Computed values

Ruddlesden-Popper-type Ca₅Sn₄O₁₃, unstressed; LDA (remark: not checked against measurements); reaction energy from 4 perovskite CaSnO₃ and 1 rock-salt CaO: 154.9 meV per formula unit